Computed values

| compound | space group | case | theory | result |
|---|---|---|---|---|
| Pb₅HgTe₆ | C2/m | - | r²SCAN | calculated electronic band gap 0.0 eV |
| SrAg₄P₂ | R3̄m | - | HSE06 | density of states N(E) averaged over approximately EF ± 0.2 eV 0.030 states/eV per atom; Voigt–Reuss–Hill shear modulus 26.97 GPa; modulus of elasticity (Hill average) 71.56 GPa; c11 129.1 GPa; c12 63.63 GPa; c13 36.68 GPa |
| Hf2ZrTe4SSe | Cm | - | HSE06+D3(BJ) | formation energy per atom -1.2 eV/atom |
| Al₂TeSe₄ | I4/m | under uniaxial strain of -3% in the [110] direction, other dimensions fixed | GW (G0W0 from HSE06) | calculated electronic band gap 2.7 eV |
| Ba2LaAsO6 | Fm-3m | - | GW (G0W0 from HSE06) | calculated electronic band gap 6.2 eV |
| Mo₂TiSi₃ | Amm2 | +0.75% strain applied along the [010] axis | HSE06 | cell volume per atom 14 Å³ per atom |
| cubic ZnS | - | under +6.75% shear between [110] and [001] | r²SCAN+D3(BJ)-ATM | total energy per atom referenced to zero strain 13.88 meV/atom; shear stress component 3.405 GPa |
| SnPb₃Se₂Te₂ | Fmm2 | - | HSE06 | calculated Eg (direct) 0.400 eV |